Calculations on calcium- and hafnium-codoped wurtzite GaN, with 16.7% and 16.7% of cation sites occupied, respectively (zero pressure, one Ga₃₂Ca₈Hf₈N₄₈ SQS) with DFT (LDA) (remark: not checked against measurements) yield a c-axis longitudinal speed of sound under open-circuit conditions of 6.10 km s⁻¹.
With hybrid DFT (HSE06), we obtain for wurtzite Ga0.75Sc0.25N with B on 4.17% of the cation sites (stress-free, one quasi-random Ga34Sc12B2N48 cell) (remark: not checked against measurements) a c-axis longitudinal speed of sound under open-circuit conditions of 7.41 km s⁻¹.
Calculations on strontium- and zirconium-codoped wurtzite GaN, with 12.5% and 12.5% of cation sites occupied, respectively (zero pressure, one Ga₃₆Sr₆Zr₆N₄₈ SQS) with DFT (r2SCAN) (remark: not checked against measurements) yield a c-axis longitudinal speed of sound under open-circuit conditions of 6.71 km s⁻¹.
Calculations on wurtzite GaN with Sc on 16.7% of the cation sites ((0001) film at +1% biaxial strain, one quasi-random Ga40Sc8N48 cell) with DFT (r2SCAN) (remark: not checked against measurements) yield a c-axis longitudinal speed of sound under open-circuit conditions of 7.44 km s⁻¹.
With DFT (LDA), we obtain for wurtzite-structure Al₀.₇₅Sc₀.₂₅N with 12.5% cation-site occupancy by zirconium and 4.17% charge-compensating metal-site vacancies (zero pressure, one Al₂₈Sc₁₂Zr₆N₄₈ SQS) a c-axis longitudinal speed of sound under open-circuit conditions of 8.04 km s⁻¹.
With DFT (LDA), we obtain for wurtzite GaN with Sc on 8.33% of the cation sites ((0001) film at -3% biaxial strain, one quasi-random Ga44Sc4N48 cell) (remark: not checked against measurements) a c-axis longitudinal speed of sound under open-circuit conditions of 8.30 km s⁻¹.
With DFT-PBEsol, we obtain for wurtzite AlN doped with 16.7% Sc on the cation sites, with the dopants aligned in continuous columns along the c axis (fully relaxed Al₄₀Sc₈N₄₈ supercell) a c-axis longitudinal speed of sound under open-circuit conditions of 9.72 km s⁻¹.
With DFT (LDA), we obtain for wurtzite GaN doped with 33.3% Y on the cation sites ((0001) growth plane, -3% biaxial strain, disorder represented by a single quasi-random Ga₃₂Y₁₆N₄₈ supercell) (remark: not checked against measurements) a c-axis longitudinal speed of sound under open-circuit conditions of 6.83 km s⁻¹.